Bi2RuAlO6 (I4/m, no. 87) / HSE03 / total magnetic moment per atom 0.1 μB per atom